Calculated properties

1. rhombohedral BaTi6O12 (space group R-3, No. 148): DFT-r2SCAN ΔHf -3.31 eV/atom
2. cubic LiCuZnAl (space group F-43m, No. 216): DFT-r2SCAN ΔHf -0.22 eV/atom